Within RPBE//r2SCAN+rVV10, the reaction Sc* + 3 F* + 3 Ga(NMe2)3(g) → Sc vacancy + Sc(NMe2)3(g) + 3 GaF(NMe2)2(g) at a top Sc atom (originally bonded to 6 F) on ScF3(100) (6-fold coordinated site) (cell area 1.62 nm²) (remark: r2SCAN+rVV10 missed its lab check on which materials etch; includes a rearrangement of the surface; the vacancy's form may be peculiar to r2SCAN+rVV10) is found to have an overall reaction energy per atom removed of 5.74 eV.